Simulation summary

## amorphous indium-gallium oxide (1:5 In:Ga), O atom (bonded to 1 In and 3 Ga; to 1 In and 2 Ga without the defect; 2.64 Å from the defect) at an O vacancy with two H 4.0 and 5.8 Å away (charge +2; as one H on metal and a hydroxyl; the missing O was bonded to 3 Ga; the metals nearest to the vacant site are Ga at 2.1 Å, Ga at 2.2 Å, Ga at 2.6 Å, Ga at 2.8 Å and Ga at 3.0 Å)
HSE06 on r2SCAN geometries results
remark: such values missed their lab check; a learned potential made the glass; includes a lasting rearrangement of the glass
¹⁷O quadrupole coupling C_Q (eQV_zz/h): 2.41 MHz

## a-InGaZnO (In:Ga:Zn = 5:1:3), O atom (bonded to 2 In and 1 Zn; 1.72 Å from the defect) at interstitial H (charge +1; as a hydroxyl; nearest metals Zn at 2.3 Å, Zn at 2.4 Å, Zn at 2.6 Å, In at 2.8 Å and Zn at 3.0 Å)
HSE06 on r2SCAN geometries results
remark: such values missed their lab check; a learned potential made the glass
¹⁷O quadrupole coupling C_Q (eQV_zz/h): 3.36 MHz

## a-InGaZnO (In:Ga:Zn = 3:2:1), O atom (bonded to 2 In and 2 Ga; 2.44 Å from the defect) at an O vacancy holding two H (charge 0; as two H on metals; the missing O was bonded to 1 In and 2 Ga; nearest metals Ga at 2.1 Å, In at 2.1 Å, Ga at 2.4 Å, Ga at 3.2 Å and In at 3.7 Å)
HSE06 on r2SCAN geometries results
remark: such values missed their lab check; a learned potential made the glass
¹⁷O quadrupole coupling C_Q (eQV_zz/h): 2.87 MHz

## amorphous Ga-Zn oxide (Ga:Zn = 5:1), O atom (bonded to 4 Ga; 2.93 Å from the defect) at an O vacancy (charge 0; the missing O was bonded to 3 Ga; nearest metals Ga at 1.2 Å, Ga at 1.7 Å, Ga at 2.6 Å, Ga at 3.1 Å and Ga at 3.1 Å)
LAK on r2SCAN geometries results
remark: such values missed their lab check; a learned potential made the glass; includes a lasting rearrangement of the glass
¹⁷O quadrupole coupling C_Q (eQV_zz/h): 2.37 MHz